{"compound": "ordered Hf0.25Zr0.75O2", "space_group": "No. 1", "method": "r2SCAN", "specific heat cv at 298 K [J g⁻¹ K⁻¹]": 0.389}